First-principles data

Crystal; System; Method; Remark; Result
(001)-oriented polar orthorhombic ZrO2 (space group Pca2_1) between short-circuited (110)-oriented tantalum electrodes; 8 cation planes thick, bcc Ta strained to fit the film, abrupt single-domain model, polarization counted from cubic fluorite, planes counted from the interface that the polarization points away from; r2SCAN+rVV10; not checked against measurements; "mean cation Bader charge in cation plane 1 2.38 e; mean cation Bader charge in cation plane 2 2.67 e; mean cation Bader charge in cation plane 3 2.68 e; mean cation Bader charge in cation plane 4 2.68 e; mean cation Bader charge in cation plane 5 2.68 e; mean cation Bader charge in cation plane 6 2.68 e"
Cl-terminated Si(001)-(2×1) with a subsurface C neighbour (one atom, just below the reaction site); "reaction GeH4(g) + Cl* → H* + GeH3Cl(g) (exchange with a surface group; the two bonds swap partners) at a surface Si atom, 2.36 nm² supercell"; ωB97M-V//r2SCAN+rVV10 with a CCSD(T) cluster correction; not checked against measurements; "adsorption energy before reaction (negative if bound) -0.17 eV; reaction energy (from the separated reactants to the separated products) 0.22 eV; reaction energy (from the separated reactants to the adsorbed products, before desorption) -0.05 eV; desorption energy of the gaseous product 0.27 eV"
the aqueous cleavage of the Si-N bond of Si(NH2)3-N(SiH3)2 (a cluster model of silicon nitride) by water (helped by NH3); 3 further explicit waters, etchant at 1 mol/L, associative path; ωB97M-V/SMD//B3LYP-D4; this method missed its lab check; "Gibbs energy of the reactant complex relative to the separated reactants (25 °C) 23.9 kJ/mol; Gibbs energy of the first transition state relative to the separated reactants (Si-O forms and H transfer, 25 °C) 70.8 kJ/mol; Gibbs energy of the first intermediate relative to the separated reactants (adduct, 25 °C) 70.5 kJ/mol; Gibbs energy of the second transition state relative to the separated reactants (H transfer, 25 °C) 75.6 kJ/mol; Gibbs energy of the second intermediate relative to the separated reactants (adduct, 25 °C) 12.6 kJ/mol; Gibbs energy of the third intermediate relative to the separated reactants (adduct, 25 °C) 43.6 kJ/mol"
hcp Ru(0001) / 4 atomic planes of fcc Ir(111) / hcp Ru(0001) junction; stack given from the bottom up, maximum strain 0.4%, parallel close-packed rows; RPBE; "the same calculation in r2SCAN missed its lab check; an idealized interface"; work of adhesion (between the Ir and the upper Ru) 4.61 J/m²
Hf-doped rocksalt AlN with Hf on 12.5% of cation sites and charge-compensating cation vacancies on 4.17%; fully relaxed Al40Hf6N48 supercell, one special quasi-random structure; PBEsol; not checked against measurements; lattice constant a 4.134 Å
silicon nitride wet-etch step in which aqueous H3O⁺ breaks the Si-N bond of the model cluster Si(NH2)(OH)2-NHSiH3 by acid hydrolysis; 1 M etchant, 3 more waters treated explicitly, associative channel; ωB97M-V/SMD//B3LYP-D4; this method missed its lab check; "electronic energy of the reactant complex relative to the separated reactants -87.6 kJ/mol; electronic energy of the first transition state relative to the separated reactants (Si-O forms) -69.3 kJ/mol; electronic energy of the first intermediate relative to the separated reactants (adduct) -93.1 kJ/mol; electronic energy of the second transition state relative to the separated reactants (H transfer) -79.7 kJ/mol; electronic energy of the second intermediate relative to the separated reactants (adduct) -81.8 kJ/mol; electronic energy of the third transition state relative to the separated reactants (H transfer) -77.0 kJ/mol"
amorphous oxide of In and Zn in the atomic ratio 1:3; "O atom (bonded to 2 In and 2 Zn; 3.27 Å from the defect) at interstitial H (charge -1; as H on metal; nearest metals Zn at 1.7 Å, Zn at 1.7 Å, Zn at 2.9 Å, In at 2.9 Å and Zn at 3.1 Å)"; r2SCAN; "not checked against measurements; a learned potential made the glass; usually not the lowest form at this charge; without the cell's charged background, about 0.2 eV higher per unit of positive charge; with the core hole its sign may differ"; "initial-state O 1s binding-energy shift (relative to its element's mean in the defect-free film) 0.29 eV; initial-state O 1s binding-energy shift (relative to the same atom without the defect) 0.16 eV"
the reaction Ta(NH)F* → Ta(NH)* + F* on N-terminated ε-TaN(10-11); -; RPBE//rev-vdW-DF2; -; activation barrier from the adsorbed reactant 1.20 eV